DFT results

## monoclinic HfO2, Mo at an interstitial site, net spin 2 μB at charge +4 and 1 μB at charge +3
HSE results
remark: the spin is unsure; an unsure charge correction; the host also self-traps holes; such values missed their lab check
FWHM at 0 K of the luminescence from hole capture by a centre of charge +3: 0.49 eV

## O vacancy with 2 added F atoms near the amorphous SiO2/amorphous InGaZnO4 interface, 0.7 Å into the amorphous InGaZnO4 from interface 2
r²SCAN results
remark: one site in one model; not checked against measurements
binding energy of 2 F relative to free atoms (positive = bound), in charge state 0 before and after: 10.77 eV

## sinoite (Si2N2O), Cu-on-Si substitution, charge -2, spin 1/2, about C1 symmetry, nucleus: Si with 1 O at 1.64 Å and 3 N at 1.65 to 1.74 Å, 2.93 Å from the atom with the most spin
r2SCAN on HSE06 geometries results
net unpaired spin inside the atomic Voronoi polyhedron: 0.004 electrons

## H-covered AlN(0001) surface with (2×2) periodicity and N adatoms, reaction Ga(CH3)3(g) + H* → Ga(CH3)2* + CH4(g) (exchange with a surface group; the molecule's C atom bonds to the surface group's H atom, and the rest of the molecule stays on the surface) at a surface N adatom, 1.00 nm² cell
r2SCAN+rVV10 results
transition-state interatomic distance of the C–H bond made in the reaction: 1.43 Å
TS bond length of the Ga–C bond that is cleaved: 2.21 Å
TS bond length of the N–H bond that is cleaved: 1.35 Å
lower bound on the imaginary frequency of the transition state: 1396 1/cm

## gas-phase reaction SbH2(NEtMe) → SbH2 + NEtMe
r2SCAN-D4//PBE0-D3(BJ) results
remark: not checked against measurements
BDE_298: 177.1 kJ mol⁻¹

## amorphous In-Ga-Zn oxide (In:Ga:Zn = 2:1:1), O atom (bonded to 3 In and 1 Zn at 2.03 to 2.27 Å), defect-free, quenched sample 6
LAK on r2SCAN geometries results
remark: such values missed their lab check; a learned potential made the glass
¹⁷O quadrupole coupling constant (C_Q): -3.23 MHz

## SiClF adsorbed on Si-terminated TaSi2(10-12)
rev-vdW-DF2 results
net Bader charge of the adsorbate: -0.19 e
adsorbate-induced work function change, one adsorbate per 1.53 nm²: 0.13 eV
highest harmonic vibrational frequency of the adsorbate: 827 1/cm

## Si–O bond scission in Si(OSiH3)3-OSiH3, a molecular model of SiO2, via acidic hydrolysis with H3O⁺ in water, 3 further explicit waters, etchant at 1 mol/L, associative path
ωB97M-V/SMD//B3LYP-D4 results
remark: this method missed its lab check; the vibrations don't confirm a saddle; probably too high, as the hydronium must stay beside the bond
G(TS1) − G(separated reactants) for Si–O formation at 25 °C: 98.9 kJ mol⁻¹

## gas-phase reaction As(OH) → As + OH
PBE0-D3(BJ) results
remark: not checked against measurements
BDE_298: 313.9 kJ mol⁻¹
entropy of reaction, ΔS_rxn (T = 298 K, P = 1 bar): 102 J/(mol K)

## the gas-phase reaction Ge(iBu)4 → Ge(iBu)3 + iBu
ωB97M-V//PBE0-D3(BJ) results
BDE_298: 327.8 kJ mol⁻¹
Gibbs free energy change of the reaction at 298 K and 1 bar: 258 kJ mol⁻¹
Gibbs free energy change of the reaction at 500 K and 1 bar: 208 kJ mol⁻¹
Gibbs free energy change of the reaction at 700 K and 1 bar: 159 kJ mol⁻¹

## Ca and Ge co-doped wurtzite AlN (12.5% and 12.5% of cation sites, respectively), stress-free, one quasi-random Al36Ca6Ge6N48 cell, single domain
r2SCAN+rVV10 results
remark: not checked against measurements
stress-form piezoelectric constant (e33): 1.34 C/m²
stress-form piezoelectric constant (e31): -0.53 C/m²
stress-form piezoelectric constant (e15): -0.36 C/m²
e31,eff of a substrate-clamped thin film: -0.98 C/m²

## surface reaction CH2CHCH* + O* ⟶ CH2CHC* + OH* on the Rh(111) slab
harmonic transition-state theory on rev-vdW-DF2 results
remark: this method missed its lab check on barriers
base-10 logarithm of the per-site forward rate constant in s⁻¹ at 200 °C and unit coverages: 1.2
base-10 logarithm of the per-site forward rate constant in s⁻¹ at 300 °C and unit coverages: 3.3
base-10 logarithm of the per-site forward rate constant in s⁻¹ at 400 °C and unit coverages: 4.8
log₁₀(k_−1/s⁻¹), reverse step, per site with θ = 1 for each reacting adsorbate, T = 300 °C: 3.6

## alpha-quartz SiO2 (P3221), Al on Si's site next to a vacancy of O, charge +1, atom: O with 1 Si at 1.61 Å and 1 Al at 1.68 Å, 1.7 Å from the defect
PBEsol ΔSCF on r2SCAN geometries results
remark: such values missed their lab check; an unsure alignment
EB(O 1s) − EB(O 1s, perfect crystal): 0.02 eV

## amorphous In-Ga-Zn oxide (In:Ga:Zn = 10:1:1), O atom (bonded to 4 In at 2.17 to 2.27 Å), defect-free, quenched sample 4
r²SCAN results
remark: such values missed their lab check; a learned potential made the glass
¹⁷O quadrupole coupling constant (C_Q): 2.96 MHz
ηQ: 0.64

## InGaZnO4 with an amorphous structure, Ga atom (bonded to 4 O; 3.14 Å from the defect) at an O vacancy (charge 0; the missing O was bonded to 2 Ga and 1 Zn; nearest metals Ga at 1.3 Å, Zn at 1.9 Å, Ga at 2.5 Å, Ga at 3.1 Å and Zn at 3.4 Å)
r²SCAN results
remark: not checked against measurements; a learned potential made the glass; with the core hole its sign may differ
initial-state chemical shift of the Ga 1s binding energy from its mean in the defect-free film: 0.09 eV
initial-state gallium 1s core-electron binding energy minus that of the same atom without the defect: 0.11 eV

## AlRh (Pm-3m), Mg_Al at the (110) APB, with a shift of 1/2[1-11], after sliding sideways from the ideal structure
RPBE on r2SCAN geometries results
remark: not checked against measurements
ΔE_seg (site adjacent to the fault plane, nearest position, negative = segregation favored): 0.395 eV
E_seg at the most stable site near the fault, negative for binding: 0.184 eV

## HfF4 (100) surface, top Hf atom (originally bonded to 6 F) carrying 4 CH3 (the surface has 4 F fewer), 1.52 nm² cell
r2SCAN+rVV10 results
q_Bader(Hf): 2.51 e
overall QTAIM (Bader) charge of the ligands: -2.06 e
outward movement of the Hf atom: 0.58 Å
shortest bond length between the Hf atom and the surface: 2.06 Å
number of unbroken bonds between the Hf atom and the surface: 3

## bimolecular gas-phase addition step HCl + MoOCl4 → Mo(OH)Cl5
transition-state theory with Eckart tunneling on CCSD(T)//ωB97X-D3(BJ) results
remark: not checked against measurements; may be far slower at low pressure; its basis overbinds saddles with such heavy atoms, so the barrier is probably too low
log₁₀[k∞(100 °C)/(cm³ molec⁻¹ s⁻¹)]: -29.9
log₁₀[k∞(200 °C)/(cm³ molec⁻¹ s⁻¹)]: -26.4
log₁₀[k∞(300 °C)/(cm³ molec⁻¹ s⁻¹)]: -24.1
log₁₀[k∞(400 °C)/(cm³ molec⁻¹ s⁻¹)]: -22.4

## C (Fd-3m), C self-interstitial neighboring the C self-interstitial, charge +1, C2h symmetry, local vibrational mode: the highest of 5 found about its light atoms, shared by the defect's C and C
PBEsol at r2SCAN's lattice results
remark: the defect has a further local mode, which wasn't calculated
harmonic vibrational wavenumber: 1936 1/cm

## TiHNCl* → TiHN* + Cl* on N/Ti-terminated TiN(100)
r2SCAN+rVV10//rev-vdW-DF2 results
remark: this method puts whole depositions too far uphill
ΔE of reaction with adsorbates at infinite separation: 1.32 eV

## Mo2N (I41/amd), randomly placed Cl atoms on N sites, 3.1 per 100 lattice sites, or 9% of the N sites
GGA-PBEsol results
remark: the perfect host distorts too; even the perfect host changes shape in PBEsol, so it may not keep this structure; not fully relaxed
mass per unit volume: 9.44 g/cm³
relative volume difference from the pristine crystal with the same number of sites (uncertain by 0.5 percentage points or more): 2.5 %

## gaseous tetrakis(tert-butoxo)titanium (Ti(OtBu)4), Ti atom (bonded to 4 O), isolated molecule
r2SCAN ΔSCF on r2SCAN+rVV10 geometries results
remark: its calibration, in a metal, may not carry over; less sure for a transition metal in a compound
Ti 2p3/2 core-electron binding energy (CEBE) relative to vacuum after calibration to a single measured line: 462.15 eV

## gas-phase electron-impact dissociative ionization e + NbBr2 → NbBr⁺ + Br + 2e
r2SCAN-D4//ωB97X-D3(BJ) results
remark: not checked against measurements
thermochemical reaction threshold ΔE(0 K): 11.56 eV

## α-Si3N4, P at an interstitial site
DD-RSH-CAM results
minimum P–N interatomic distance in charge state +3: 1.80 Å
minimum P–N interatomic distance in charge state +2: 1.77 Å
minimum P–N interatomic distance in charge state +1: 1.84 Å
minimum P–N interatomic distance in charge state 0: 1.84 Å
minimum P–N interatomic distance in charge state -1: 1.88 Å
minimum P–Si interatomic distance in charge state -3: 2.17 Å